Relaxed structures from a DFT study of the etch step (*O)SiF3 + CHF3(g) → *OCHF2 + SiF4(g) (CHF3 breaking the last Si-O back bond; once the site has reacted with 2 HF) on amorphous SiO2 with 4.1 OH per nm²

They can include metastable forms, forms that only their symmetry keeps from distorting, and reference structures, such as a clean host or a free molecule. Many lattices were held, and may come from another functional. Learned potentials proposed many of the starting structures, and made any amorphous part.

A slab (1 C, 6 F, 14 H, 59 O and 29 Si atoms), relaxed in r2SCAN+rVV10 with the first 34 atoms held:
109
Lattice="12.0481 0 0 -0.1842 12.0409 0 0 0 27.5" pbc="T T F"
H 6.495 8.504 6
H 1.397 2.37 6.221
H 5.891 4.253 6.189
H 11.44 11.547 6.235
O 0.269 11.591 6.618
O 0.771 2.226 6.933
O 8.161 3.645 7.092
H 10.633 4.226 7.212
Si 6.606 3.958 7.436
Si 6.571 8.685 7.449
Si 0.771 0.764 7.654
O 7.192 10.182 7.743
H 2.94 4.14 7.884
Si 9.444 3.98 8.027
O 5.941 2.668 8.148
O 7.549 7.546 8.092
O 5.076 8.57 8.086
O 2.237 0.405 8.21
O 6.488 5.182 8.481
O 9.145 0.083 8.704
O 11.695 0.874 8.784
O 9.067 5.368 8.81
O 3.884 10.753 8.875
O 9.703 2.679 8.951
Si 7.654 6.183 8.968
Si 7.948 10.878 9
Si 3.326 0.06 9.347
Si 10.2 1.178 9.301
Si 4.285 9.267 9.312
O 8.806 9.659 9.647
O 2.968 8.441 9.835
O 6.863 11.426 10.101
O 5.329 9.28 10.562
O 2.308 11.819 10.685
Si 2.955 4.273 9.346
O 2.973 5.87 9.49
Si 5.346 2.52 9.648
O 4.479 1.152 9.661
O 4.324 3.712 10
O 1.727 3.568 10.169
O 7.338 6.459 10.528
Si 2.867 7.022 10.589
O 6.578 2.668 10.686
O 10.267 1.052 10.907
Si 9.258 9.518 11.201
O 1.449 6.791 11.343
O 10.801 9.892 11.423
O 4.167 7.037 11.572
Si 1.285 3.253 11.708
Si 7.146 11.528 11.714
O 11.717 3.105 11.752
O 9.003 8.03 11.751
O 9.035 3.163 11.89
Si 4.982 8.414 11.922
Si 10.378 2.234 12.015
Si 7.525 2.539 11.994
Si 7.678 7.125 11.951
Si 2.038 0.264 12.148
O 8.37 10.545 12.065
O 7.776 0.96 12.152
O 2.008 1.892 12.248
O 0.343 11.772 12.296
O 6.431 8.014 12.509
O 1.706 4.52 12.654
Si 11.619 10.421 12.704
Si 1.223 6.072 12.783
O 5.953 11.168 12.752
O 4.003 9.242 12.896
O 8 6.036 13.091
O 0.553 9.217 13.126
O 6.763 3.08 13.316
O 11.741 6.114 13.34
O 2.769 11.595 13.275
O 10.448 1.561 13.481
O 2.039 7.046 13.815
H 7.225 3.694 13.917
O 10.658 10.927 13.934
Si 3.422 10.287 13.991
Si 1.284 8.406 14.338
H 6.565 1.477 14.414
Si 6.077 11.255 14.399
Si 10.861 0.402 14.526
Si 8.238 6.25 14.686
O 6.674 0.669 14.94
Si 11.319 6.495 14.885
O 9.742 6.815 14.92
O 2.359 9.461 14.919
O 4.619 10.795 14.934
O 7.166 10.171 14.957
O 0.291 0.654 15.139
O 8.078 4.718 15.242
H 7.136 8.168 15.238
O 0.1 7.85 15.31
H 0.553 1.537 15.409
O 7.183 7.214 15.416
H 7.885 10.551 15.477
O 9.725 0.472 15.711
H 10.005 9.129 15.836
O 11.74 5.323 15.911
H 7.788 4.559 16.144
H 11.146 4.59 16.098
F 10.623 2.656 16.788
Si 9.52 1.518 16.898
F 8.144 2.267 16.852
C 10.066 9.421 16.884
F 11.079 10.273 17.086
F 8.924 10.041 17.267
F 10.236 8.359 17.673
F 9.655 0.841 18.297

A slab (1 C, 6 F, 14 H, 59 O and 29 Si atoms), relaxed in r2SCAN+rVV10 with the first 34 atoms held:
109
Lattice="12.0481 0 0 -0.1842 12.0409 0 0 0 27.5" pbc="T T F"
H 6.495 8.504 6
H 1.397 2.37 6.221
H 5.891 4.253 6.189
H 11.44 11.547 6.235
O 0.269 11.591 6.618
O 0.771 2.226 6.933
O 8.161 3.645 7.092
H 10.633 4.226 7.212
Si 6.606 3.958 7.436
Si 6.571 8.685 7.449
Si 0.771 0.764 7.654
O 7.192 10.182 7.743
H 2.94 4.14 7.884
Si 9.444 3.98 8.027
O 5.941 2.668 8.148
O 7.549 7.546 8.092
O 5.076 8.57 8.086
O 2.237 0.405 8.21
O 6.488 5.182 8.481
O 9.145 0.083 8.704
O 11.695 0.874 8.784
O 9.067 5.368 8.81
O 3.884 10.753 8.875
O 9.703 2.679 8.951
Si 7.654 6.183 8.968
Si 7.948 10.878 9
Si 3.326 0.06 9.347
Si 10.2 1.178 9.301
Si 4.285 9.267 9.312
O 8.806 9.659 9.647
O 2.968 8.441 9.835
O 6.863 11.426 10.101
O 5.329 9.28 10.562
O 2.308 11.819 10.685
Si 2.951 4.263 9.35
O 2.974 5.863 9.482
Si 5.347 2.515 9.643
O 4.482 1.149 9.656
O 4.324 3.705 10.005
O 1.72 3.565 10.179
O 7.336 6.463 10.529
O 6.61 2.655 10.644
Si 2.866 7.015 10.579
O 10.254 1.037 10.908
Si 9.223 9.539 11.214
O 1.451 6.781 11.334
O 10.769 9.91 11.417
O 4.173 7.026 11.556
Si 1.3 3.233 11.726
Si 7.103 11.558 11.719
O 11.738 3.038 11.807
O 8.99 8.045 11.762
O 9.068 3.15 11.91
Si 4.978 8.405 11.916
Si 10.385 2.183 12.05
Si 7.543 2.563 11.961
Si 7.685 7.119 11.951
Si 2.036 0.266 12.145
O 8.292 10.53 12.085
O 7.758 0.985 12.188
O 2.057 1.888 12.244
O 0.327 11.797 12.248
O 6.418 7.983 12.535
O 1.709 4.515 12.653
Si 11.65 10.417 12.66
O 5.817 11.288 12.661
Si 1.213 6.061 12.771
O 4.006 9.204 12.916
O 0.627 9.229 13.034
O 8.032 6.027 13.083
O 6.735 3.248 13.188
O 11.723 6.103 13.31
O 2.719 11.54 13.267
O 10.397 1.483 13.511
O 2.017 7.038 13.811
H 7.22 3.757 13.866
O 10.742 10.878 13.934
H 5.747 2.047 13.971
Si 3.407 10.259 13.99
Si 5.689 11.837 14.224
O 5.268 1.28 14.339
Si 1.264 8.412 14.296
Si 10.938 0.358 14.527
Si 8.242 6.207 14.683
H 6.709 7.832 14.749
Si 11.368 6.473 14.879
O 2.346 9.44 14.927
O 4.604 10.827 14.901
O 7.136 11.636 14.92
O 0.359 0.839 15.013
O 9.77 6.564 15.023
O 0.029 7.911 15.228
O 7.859 4.727 15.299
O 7.282 7.328 15.336
H 7.625 0.292 15.509
O 9.91 0.295 15.822
H 0.746 0.409 15.782
H 11.676 4.497 15.886
O -0.037 5.399 15.897
H 7.189 4.749 15.99
H 9.268 10.324 15.962
F 10.281 3.111 16.096
C 9.579 11.187 16.554
F 7.956 2.15 16.679
Si 9.261 2.804 17.25
F 10.761 10.895 17.177
F 8.669 11.431 17.518
F 8.861 4.147 17.944
F 9.944 1.894 18.311

A slab (1 C, 6 F, 14 H, 59 O and 29 Si atoms), relaxed in r2SCAN+rVV10 with the first 34 atoms held:
109
Lattice="12.0481 0 0 -0.1842 12.0409 0 0 0 27.5" pbc="T T F"
H 6.495 8.504 6
H 1.397 2.37 6.221
H 5.891 4.253 6.189
H 11.44 11.547 6.235
O 0.269 11.591 6.618
O 0.771 2.226 6.933
O 8.161 3.645 7.092
H 10.633 4.226 7.212
Si 6.606 3.958 7.436
Si 6.571 8.685 7.449
Si 0.771 0.764 7.654
O 7.192 10.182 7.743
H 2.94 4.14 7.884
Si 9.444 3.98 8.027
O 5.941 2.668 8.148
O 7.549 7.546 8.092
O 5.076 8.57 8.086
O 2.237 0.405 8.21
O 6.488 5.182 8.481
O 9.145 0.083 8.704
O 11.695 0.874 8.784
O 9.067 5.368 8.81
O 3.884 10.753 8.875
O 9.703 2.679 8.951
Si 7.654 6.183 8.968
Si 7.948 10.878 9
Si 3.326 0.06 9.347
Si 10.2 1.178 9.301
Si 4.285 9.267 9.312
O 8.806 9.659 9.647
O 2.968 8.441 9.835
O 6.863 11.426 10.101
O 5.329 9.28 10.562
O 2.308 11.819 10.685
Si 2.946 4.266 9.35
O 2.97 5.864 9.494
Si 5.347 2.52 9.649
O 4.483 1.149 9.66
O 4.315 3.704 10.002
O 1.714 3.565 10.178
O 7.346 6.473 10.526
Si 2.872 7.021 10.59
O 6.585 2.677 10.681
O 10.27 1.044 10.906
Si 9.272 9.53 11.197
O 1.459 6.786 11.351
O 10.821 9.904 11.393
O 4.176 7.037 11.569
Si 1.292 3.238 11.724
Si 7.148 11.533 11.71
O 11.73 3.054 11.816
O 9.017 8.045 11.754
O 9.048 3.152 11.907
Si 7.689 7.14 11.948
Si 4.99 8.414 11.921
Si 10.372 2.196 12.046
Si 7.528 2.547 11.994
O 7.776 0.965 12.143
O 8.382 10.559 12.064
Si 2.06 0.265 12.155
O 2.046 1.891 12.254
O 0.363 11.784 12.325
O 6.441 8.028 12.504
O 1.721 4.512 12.658
Si 11.65 10.409 12.678
O 5.951 11.184 12.745
Si 1.237 6.06 12.786
O 4.008 9.239 12.896
O 8.009 6.051 13.082
O 0.608 9.211 13.066
O 6.751 3.085 13.305
O 11.749 6.086 13.333
O 2.797 11.599 13.279
O 10.394 1.481 13.498
O 2.041 7.035 13.826
H 7.21 3.681 13.933
O 10.677 10.848 13.915
Si 3.443 10.287 13.995
Si 1.299 8.416 14.311
H 6.54 1.5 14.361
Si 6.088 11.27 14.394
Si 10.755 0.305 14.547
Si 8.245 6.243 14.679
O 6.664 0.705 14.91
Si 11.332 6.509 14.859
O 9.755 6.798 14.931
O 2.368 9.466 14.913
O 7.199 10.209 14.95
O 4.647 10.776 14.94
H 8.059 10.611 15.133
O 8.024 4.711 15.177
H 7.194 8.192 15.232
O 0.097 0.631 15.307
O 0.084 7.893 15.265
H 0.366 1.544 15.436
O 7.213 7.236 15.405
O 9.514 0.174 15.607
O 11.769 5.286 15.833
H 9.968 9.062 15.955
H 8.164 4.403 16.075
F 8.492 2.374 16.619
H 11.897 5.488 16.763
Si 8.923 0.886 16.915
C 10.163 9.275 17.006
F 11.202 10.107 17.141
F 7.707 0.106 17.498
F 9.094 9.851 17.585
F 10.433 8.143 17.677
F 10.032 0.981 18.021

A slab (1 C, 6 F, 14 H, 59 O and 29 Si atoms), relaxed in r2SCAN+rVV10 with the first 34 atoms held:
109
Lattice="12.0481 0 0 -0.1842 12.0409 0 0 0 27.5" pbc="T T F"
H 6.495 8.504 6
H 1.397 2.37 6.221
H 5.891 4.253 6.189
H 11.44 11.547 6.235
O 0.269 11.591 6.618
O 0.771 2.226 6.933
O 8.161 3.645 7.092
H 10.633 4.226 7.212
Si 6.606 3.958 7.436
Si 6.571 8.685 7.449
Si 0.771 0.764 7.654
O 7.192 10.182 7.743
H 2.94 4.14 7.884
Si 9.444 3.98 8.027
O 5.941 2.668 8.148
O 7.549 7.546 8.092
O 5.076 8.57 8.086
O 2.237 0.405 8.21
O 6.488 5.182 8.481
O 9.145 0.083 8.704
O 11.695 0.874 8.784
O 9.067 5.368 8.81
O 3.884 10.753 8.875
O 9.703 2.679 8.951
Si 7.654 6.183 8.968
Si 7.948 10.878 9
Si 3.326 0.06 9.347
Si 10.2 1.178 9.301
Si 4.285 9.267 9.312
O 8.806 9.659 9.647
O 2.968 8.441 9.835
O 6.863 11.426 10.101
O 5.329 9.28 10.562
O 2.308 11.819 10.685
Si 2.947 4.267 9.351
O 2.971 5.864 9.496
Si 5.348 2.52 9.649
O 4.481 1.15 9.663
O 4.316 3.704 10.002
O 1.718 3.562 10.183
O 7.347 6.471 10.526
Si 2.871 7.021 10.591
O 6.586 2.677 10.679
O 10.27 1.04 10.905
Si 9.274 9.532 11.198
O 1.456 6.788 11.347
O 10.823 9.912 11.399
O 4.175 7.039 11.57
Si 1.288 3.244 11.728
Si 7.148 11.533 11.712
O 11.727 3.05 11.815
O 9.018 8.046 11.752
O 9.051 3.15 11.908
Si 7.691 7.141 11.947
Si 4.99 8.415 11.922
Si 10.371 2.189 12.047
Si 7.529 2.549 11.992
O 7.773 0.968 12.145
O 8.383 10.561 12.062
Si 2.064 0.265 12.153
O 2.039 1.892 12.267
O 0.368 11.789 12.355
O 6.442 8.029 12.502
O 1.706 4.519 12.662
Si 11.642 10.411 12.693
Si 1.228 6.073 12.789
O 5.954 11.184 12.75
O 4.01 9.246 12.892
O 8.007 6.051 13.084
O 0.598 9.214 13.086
O 6.754 3.102 13.299
O 11.745 6.122 13.337
O 2.797 11.609 13.288
O 10.398 1.473 13.495
O 2.051 7.044 13.817
H 7.219 3.697 13.92
O 10.665 10.861 13.919
Si 3.447 10.288 13.997
Si 1.302 8.414 14.323
H 6.528 1.513 14.352
Si 6.09 11.283 14.4
Si 10.749 0.315 14.569
Si 8.239 6.27 14.68
O 6.653 0.724 14.906
Si 11.318 6.525 14.877
O 9.742 6.841 14.91
O 2.371 9.471 14.914
O 4.647 10.785 14.941
H 0.747 1.177 15.006
O 7.201 10.229 14.964
O 8.066 4.735 15.208
H 8.043 10.64 15.204
O 0.104 7.88 15.286
H 7.179 8.203 15.259
O 0.011 0.726 15.423
O 7.186 7.243 15.401
O 9.529 0.176 15.643
O 11.738 5.367 15.922
H 9.994 9.114 15.952
H 7.953 4.521 16.137
H 11.159 4.613 16.052
F 8.666 2.419 16.671
Si 8.992 0.903 16.97
C 10.158 9.328 17.009
F 11.196 10.157 17.168
F 7.709 0.203 17.513
F 9.07 9.919 17.547
F 10.394 8.204 17.693
F 10.082 0.904 18.092

A slab (1 C, 6 F, 14 H, 59 O and 29 Si atoms), relaxed in r2SCAN+rVV10 with the first 34 atoms held:
109
Lattice="12.0481 0 0 -0.1842 12.0409 0 0 0 27.5" pbc="T T F"
H 6.495 8.504 6
H 1.397 2.37 6.221
H 5.891 4.253 6.189
H 11.44 11.547 6.235
O 0.269 11.591 6.618
O 0.771 2.226 6.933
O 8.161 3.645 7.092
H 10.633 4.226 7.212
Si 6.606 3.958 7.436
Si 6.571 8.685 7.449
Si 0.771 0.764 7.654
O 7.192 10.182 7.743
H 2.94 4.14 7.884
Si 9.444 3.98 8.027
O 5.941 2.668 8.148
O 7.549 7.546 8.092
O 5.076 8.57 8.086
O 2.237 0.405 8.21
O 6.488 5.182 8.481
O 9.145 0.083 8.704
O 11.695 0.874 8.784
O 9.067 5.368 8.81
O 3.884 10.753 8.875
O 9.703 2.679 8.951
Si 7.654 6.183 8.968
Si 7.948 10.878 9
Si 3.326 0.06 9.347
Si 10.2 1.178 9.301
Si 4.285 9.267 9.312
O 8.806 9.659 9.647
O 2.968 8.441 9.835
O 6.863 11.426 10.101
O 5.329 9.28 10.562
O 2.308 11.819 10.685
Si 2.952 4.27 9.35
O 2.973 5.868 9.495
O 4.479 1.151 9.662
Si 5.349 2.519 9.65
O 4.322 3.708 10.001
O 1.724 3.569 10.182
O 7.342 6.47 10.525
Si 2.866 7.022 10.593
O 6.583 2.666 10.688
O 10.272 1.045 10.906
Si 9.268 9.523 11.198
O 1.451 6.791 11.347
O 10.813 9.914 11.394
O 4.169 7.039 11.574
Si 1.286 3.255 11.724
Si 7.146 11.528 11.711
O 11.724 3.073 11.788
O 9.015 8.036 11.752
O 9.044 3.151 11.906
Si 7.686 7.132 11.95
Si 4.987 8.415 11.921
Si 10.376 2.205 12.038
Si 7.529 2.537 11.999
Si 2.057 0.271 12.148
O 7.787 0.956 12.146
O 8.366 10.539 12.068
O 2.031 1.899 12.261
O 0.363 11.794 12.348
O 6.437 8.023 12.505
O 1.7 4.527 12.663
Si 11.626 10.422 12.689
O 5.947 11.187 12.746
Si 1.219 6.082 12.793
O 4.006 9.251 12.889
O 7.996 6.036 13.082
O 0.58 9.228 13.09
O 6.756 3.063 13.318
O 11.738 6.13 13.344
O 2.788 11.617 13.291
O 10.433 1.507 13.492
O 2.038 7.061 13.818
H 7.211 3.669 13.938
O 10.638 10.889 13.896
Si 3.435 10.289 13.992
Si 1.28 8.425 14.328
H 6.579 1.461 14.391
Si 6.089 11.241 14.395
Si 10.743 0.335 14.564
Si 8.235 6.231 14.68
O 6.691 0.66 14.932
Si 11.316 6.537 14.889
O 9.733 6.792 14.919
O 2.357 9.482 14.912
O 7.148 10.126 14.942
O 4.638 10.778 14.941
H 0.828 0.944 15.037
H 8.07 10.403 15.027
O 8.05 4.693 15.197
H 7.126 8.148 15.168
O 0.087 7.898 15.295
O -0.004 0.703 15.45
O 7.178 7.205 15.405
O 9.504 0.25 15.605
H 11.348 4.54 15.93
O 11.781 5.396 15.938
H 7.96 4.466 16.126
F 9.441 9.466 16.581
F 8.298 2.27 16.775
Si 8.882 0.817 16.959
F 7.582 11.895 17.489
H 7.803 8.932 17.618
C 8.892 8.946 17.7
F 9.378 7.709 17.859
F 9.98 0.934 18.071
F 9.292 9.693 18.733

A slab (1 C, 2 F, 14 H, 59 O and 28 Si atoms), relaxed in r2SCAN+rVV10 with the first 34 atoms held:
104
Lattice="12.0481 0 0 -0.1842 12.0409 0 0 0 27.5" pbc="T T F"
H 6.495 8.504 6
H 1.397 2.37 6.221
H 5.891 4.253 6.189
H 11.44 11.547 6.235
O 0.269 11.591 6.618
O 0.771 2.226 6.933
O 8.161 3.645 7.092
H 10.633 4.226 7.212
Si 6.606 3.958 7.436
Si 6.571 8.685 7.449
Si 0.771 0.764 7.654
O 7.192 10.182 7.743
H 2.94 4.14 7.884
Si 9.444 3.98 8.027
O 5.941 2.668 8.148
O 7.549 7.546 8.092
O 5.076 8.57 8.086
O 2.237 0.405 8.21
O 6.488 5.182 8.481
O 9.145 0.083 8.704
O 11.695 0.874 8.784
O 9.067 5.368 8.81
O 3.884 10.753 8.875
O 9.703 2.679 8.951
Si 7.654 6.183 8.968
Si 7.948 10.878 9
Si 3.326 0.06 9.347
Si 10.2 1.178 9.301
Si 4.285 9.267 9.312
O 8.806 9.659 9.647
O 2.968 8.441 9.835
O 6.863 11.426 10.101
O 5.329 9.28 10.562
O 2.308 11.819 10.685
Si 2.949 4.268 9.349
O 2.97 5.866 9.491
Si 5.347 2.519 9.648
O 4.481 1.15 9.66
O 4.319 3.707 10.001
O 1.72 3.565 10.177
O 7.344 6.47 10.526
Si 2.871 7.02 10.589
O 6.585 2.667 10.679
O 10.267 1.045 10.905
Si 9.266 9.524 11.198
O 1.457 6.788 11.348
O 10.814 9.899 11.395
O 4.174 7.034 11.567
Si 1.288 3.242 11.72
Si 7.146 11.531 11.713
O 11.723 3.07 11.789
O 9.012 8.039 11.755
O 9.042 3.154 11.903
Si 4.987 8.412 11.92
Si 10.373 2.208 12.033
Si 7.526 2.543 11.993
Si 7.685 7.134 11.951
O 8.374 10.551 12.066
Si 2.055 0.264 12.153
O 7.778 0.962 12.152
O 2.033 1.89 12.254
O 0.362 11.774 12.317
O 6.437 8.024 12.506
O 1.708 4.515 12.658
Si 11.643 10.405 12.679
O 5.947 11.187 12.749
Si 1.226 6.065 12.783
O 4 9.235 12.89
O 8.006 6.043 13.084
O 0.586 9.201 13.082
O 6.743 3.089 13.298
O 11.737 6.107 13.328
O 2.79 11.596 13.28
O 10.415 1.5 13.485
O 2.035 7.034 13.825
H 7.209 3.671 13.934
O 10.675 10.869 13.908
Si 3.432 10.278 13.991
H 6.472 1.528 14.342
Si 1.285 8.407 14.323
Si 6.063 11.292 14.399
Si 10.771 0.324 14.528
Si 8.243 6.215 14.685
O 6.56 0.745 14.915
Si 11.334 6.5 14.867
O 2.357 9.46 14.914
O 4.633 10.761 14.942
O 9.752 6.739 14.966
O 7.183 10.268 14.997
H 8.058 10.661 15.13
O 7.993 4.688 15.201
H 7.205 8.163 15.229
O 0.099 0.647 15.311
O 0.087 7.874 15.295
O 7.196 7.208 15.394
H 0.304 1.56 15.528
O 9.487 0.152 15.565
O 11.787 5.254 15.812
H 8.483 4.301 15.93
F 9.362 2.306 16.171
C 9.13 0.998 16.555
H 0.01 5.446 16.712
H 8.076 0.892 16.808
F 9.901 0.805 17.654

A slab (1 C, 2 F, 14 H, 59 O and 28 Si atoms), relaxed in r2SCAN+rVV10 with the first 34 atoms held:
104
Lattice="12.0481 0 0 -0.1842 12.0409 0 0 0 27.5" pbc="T T F"
H 6.495 8.504 6
H 1.397 2.37 6.221
H 5.891 4.253 6.189
H 11.44 11.547 6.235
O 0.269 11.591 6.618
O 0.771 2.226 6.933
O 8.161 3.645 7.092
H 10.633 4.226 7.212
Si 6.606 3.958 7.436
Si 6.571 8.685 7.449
Si 0.771 0.764 7.654
O 7.192 10.182 7.743
H 2.94 4.14 7.884
Si 9.444 3.98 8.027
O 5.941 2.668 8.148
O 7.549 7.546 8.092
O 5.076 8.57 8.086
O 2.237 0.405 8.21
O 6.488 5.182 8.481
O 9.145 0.083 8.704
O 11.695 0.874 8.784
O 9.067 5.368 8.81
O 3.884 10.753 8.875
O 9.703 2.679 8.951
Si 7.654 6.183 8.968
Si 7.948 10.878 9
Si 3.326 0.06 9.347
Si 10.2 1.178 9.301
Si 4.285 9.267 9.312
O 8.806 9.659 9.647
O 2.968 8.441 9.835
O 6.863 11.426 10.101
O 5.329 9.28 10.562
O 2.308 11.819 10.685
Si 2.949 4.268 9.35
O 2.974 5.866 9.489
O 4.482 1.149 9.661
Si 5.349 2.519 9.65
O 4.318 3.705 10.002
O 1.717 3.577 10.185
O 7.34 6.472 10.525
Si 2.874 7.02 10.586
O 6.583 2.67 10.688
O 10.268 1.04 10.905
Si 9.268 9.522 11.197
O 1.458 6.791 11.344
O 10.819 9.895 11.384
O 4.175 7.034 11.568
Si 1.286 3.244 11.727
Si 7.147 11.528 11.713
O 11.725 3.06 11.799
O 9.012 8.037 11.753
O 9.048 3.144 11.914
Si 4.988 8.412 11.919
Si 10.376 2.194 12.042
Si 7.528 2.541 12.001
Si 7.683 7.134 11.95
O 8.379 10.551 12.066
Si 2.057 0.27 12.152
O 7.774 0.958 12.154
O 2.043 1.895 12.248
O 0.364 11.778 12.32
O 6.438 8.029 12.504
O 1.697 4.52 12.669
Si 11.649 10.401 12.666
Si 1.222 6.074 12.78
O 5.951 11.177 12.751
O 3.997 9.234 12.889
O 7.99 6.038 13.081
O 0.605 9.201 13.059
O 6.758 3.086 13.314
O 11.742 6.131 13.337
O 2.791 11.602 13.28
O 10.422 1.471 13.486
O 2.043 7.033 13.827
H 7.239 3.66 13.946
O 10.683 10.847 13.901
Si 3.434 10.283 13.985
Si 1.289 8.41 14.31
H 6.501 1.513 14.363
Si 6.07 11.277 14.401
Si 10.764 0.303 14.534
Si 8.235 6.234 14.68
O 6.586 0.723 14.925
Si 11.292 6.54 14.867
O 9.722 6.838 14.922
O 2.351 9.473 14.91
O 4.632 10.762 14.942
O 7.174 10.236 14.997
H 8.059 10.611 15.118
O 8.058 4.703 15.209
H 7.16 8.15 15.23
O 0.056 0.774 15.308
O 0.093 7.89 15.282
O 7.155 7.193 15.385
O 9.491 0.084 15.574
H 8.568 4.354 15.945
O 11.542 5.324 15.91
H 0.373 4.959 16.028
H 0.341 0.278 16.079
F 9.221 2.217 16.2
C 9.122 0.905 16.585
H 8.1 0.706 16.904
F 9.974 0.763 17.639

A slab (1 C, 2 F, 14 H, 59 O and 28 Si atoms), relaxed in r2SCAN+rVV10 with the first 34 atoms held:
104
Lattice="12.0481 0 0 -0.1842 12.0409 0 0 0 27.5" pbc="T T F"
H 6.495 8.504 6
H 1.397 2.37 6.221
H 5.891 4.253 6.189
H 11.44 11.547 6.236
O 0.269 11.59 6.618
O 0.771 2.226 6.933
O 8.161 3.645 7.092
H 10.634 4.226 7.212
Si 6.606 3.958 7.436
Si 6.571 8.685 7.449
Si 0.771 0.764 7.654
O 7.192 10.182 7.744
H 2.94 4.14 7.884
Si 9.444 3.98 8.027
O 5.941 2.668 8.148
O 7.549 7.546 8.092
O 5.076 8.57 8.086
O 2.237 0.405 8.21
O 6.488 5.182 8.481
O 9.145 0.083 8.704
O 11.695 0.874 8.784
O 9.067 5.368 8.81
O 3.884 10.753 8.875
O 9.703 2.679 8.951
Si 7.654 6.183 8.968
Si 7.948 10.878 9
Si 3.326 0.06 9.346
Si 10.2 1.178 9.301
Si 4.285 9.267 9.312
O 8.806 9.659 9.647
O 2.968 8.441 9.835
O 6.863 11.426 10.101
O 5.329 9.28 10.562
O 2.308 11.819 10.685
Si 2.948 4.268 9.35
O 2.972 5.867 9.491
O 4.482 1.149 9.661
Si 5.349 2.519 9.651
O 4.317 3.705 10.003
O 1.716 3.577 10.185
O 7.341 6.472 10.525
Si 2.873 7.02 10.588
O 6.583 2.67 10.687
O 10.269 1.041 10.905
Si 9.269 9.521 11.197
O 1.458 6.792 11.348
O 10.821 9.892 11.382
O 4.174 7.035 11.569
Si 1.287 3.245 11.727
Si 7.149 11.528 11.712
O 11.725 3.061 11.799
O 9.012 8.037 11.755
O 9.049 3.144 11.915
Si 4.988 8.412 11.92
Si 10.378 2.194 12.043
Si 7.529 2.541 11.999
Si 7.683 7.133 11.951
O 8.382 10.552 12.065
Si 2.058 0.271 12.152
O 7.775 0.959 12.154
O 2.043 1.896 12.248
O 0.365 11.778 12.319
O 6.438 8.028 12.505
O 1.699 4.521 12.669
Si 11.651 10.4 12.662
Si 1.224 6.075 12.784
O 5.954 11.177 12.752
O 3.998 9.235 12.89
O 7.99 6.036 13.08
O 0.608 9.201 13.056
O 6.757 3.091 13.31
O 11.745 6.132 13.345
O 2.794 11.605 13.28
O 10.427 1.47 13.486
O 2.046 7.035 13.83
H 7.246 3.655 13.944
O 10.681 10.844 13.895
Si 3.437 10.286 13.985
Si 1.293 8.414 14.309
H 6.498 1.51 14.363
Si 6.074 11.276 14.402
Si 10.769 0.299 14.531
Si 8.241 6.228 14.678
O 6.593 0.721 14.925
Si 11.292 6.55 14.872
O 9.722 6.85 14.915
O 2.353 9.477 14.91
O 4.634 10.764 14.942
O 7.176 10.233 14.998
H 8.062 10.604 15.116
O 8.088 4.693 15.203
H 7.154 8.131 15.241
O 0.065 0.759 15.305
O 0.097 7.898 15.284
O 7.153 7.173 15.393
O 9.497 0.082 15.574
H 8.594 4.353 15.945
O 11.534 5.341 15.925
H 0.335 0.269 16.085
H 0.374 5.018 16.096
F 9.289 2.211 16.236
C 9.143 0.896 16.595
H 8.111 0.724 16.897
F 9.976 0.705 17.656

A slab (1 C, 2 F, 14 H, 59 O and 28 Si atoms), relaxed in r2SCAN+rVV10 with the first 34 atoms held:
104
Lattice="12.0481 0 0 -0.1842 12.0409 0 0 0 27.5" pbc="T T F"
H 6.495 8.504 6
H 1.397 2.37 6.221
H 5.891 4.253 6.189
H 11.44 11.547 6.235
O 0.269 11.591 6.618
O 0.771 2.226 6.933
O 8.161 3.645 7.092
H 10.633 4.226 7.212
Si 6.606 3.958 7.436
Si 6.571 8.685 7.449
Si 0.771 0.764 7.654
O 7.192 10.182 7.743
H 2.94 4.14 7.884
Si 9.444 3.98 8.027
O 5.941 2.668 8.148
O 7.549 7.546 8.092
O 5.076 8.57 8.086
O 2.237 0.405 8.21
O 6.488 5.182 8.481
O 9.145 0.083 8.704
O 11.695 0.874 8.784
O 9.067 5.368 8.81
O 3.884 10.753 8.875
O 9.703 2.679 8.951
Si 7.654 6.183 8.968
Si 7.948 10.878 9
Si 3.326 0.06 9.347
Si 10.2 1.178 9.301
Si 4.285 9.267 9.312
O 8.806 9.659 9.647
O 2.968 8.441 9.835
O 6.863 11.426 10.101
O 5.329 9.28 10.562
O 2.308 11.819 10.685
Si 2.961 4.268 9.35
O 2.979 5.867 9.483
Si 5.347 2.512 9.642
O 4.478 1.151 9.654
O 4.332 3.708 10.005
O 1.732 3.574 10.183
O 7.333 6.462 10.526
O 6.606 2.627 10.649
Si 2.871 7.017 10.583
O 10.264 1.038 10.907
Si 9.215 9.529 11.219
O 1.455 6.784 11.337
O 10.752 9.928 11.446
O 4.176 7.026 11.56
Si 1.303 3.242 11.725
Si 7.096 11.552 11.719
O 11.738 3.059 11.784
O 8.994 8.031 11.758
O 9.063 3.155 11.878
Si 4.984 8.405 11.919
Si 10.387 2.204 12.028
Si 7.547 2.548 11.959
Si 7.676 7.117 11.952
Si 2.045 0.268 12.148
O 8.271 10.511 12.088
O 7.784 0.969 12.2
O 2.053 1.893 12.245
O 0.338 11.798 12.273
O 6.427 7.999 12.524
O 1.698 4.521 12.666
Si 11.635 10.433 12.688
O 5.804 11.312 12.66
Si 1.213 6.071 12.776
O 3.994 9.211 12.898
O 8.005 6.009 13.072
O 0.595 9.232 13.067
O 6.755 3.224 13.198
O 11.722 6.123 13.314
O 2.742 11.561 13.276
O 10.403 1.529 13.499
O 2.017 7.044 13.817
H 7.285 3.694 13.873
H 5.899 1.982 14.045
Si 3.42 10.263 13.986
O 10.734 10.922 13.962
Si 1.271 8.418 14.311
Si 5.77 11.746 14.27
Si 10.921 0.411 14.53
O 5.495 1.222 14.505
Si 8.276 6.126 14.664
Si 11.31 6.534 14.856
O 9.723 6.805 14.91
O 2.35 9.454 14.924
O 4.627 10.783 14.91
O 7.17 11.324 14.967
O 0.322 0.902 15.055
O 8.226 4.559 15.145
H 7.842 12.003 15.109
O 0.057 7.907 15.267
H 7.024 7.869 15.365
O 7.141 6.922 15.488
H 11.556 4.474 15.73
H 0.713 0.446 15.806
O 9.805 0.406 15.758
O 11.771 5.393 15.906
H 8.003 4.378 16.063
H 9.293 10.526 16.436
C 9.651 11.509 16.754
F 10.936 11.37 17.218
F 8.906 11.96 17.776
